At the r2SCAN level, Ba2Ag4O3 (space group Cmcm, #63) (ISPIN = 1) shows an average volume per atom of 18 Å3/atom. According to r2SCAN, Ga2HfO5 (space group P2/m, #10) has an average volume per atom of 12 Å3/atom.